monoclinic Hf3 N5 Sc2 (C2/m, #12) by r2SCAN meta-GGA => net magnetic moment μ 0.00 μB per atom
tetragonal Al1 Pt4 Zn3 (I4/mmm, #139) by r²SCAN+rVV10 => net magnetic moment μ 0.00 μB per atom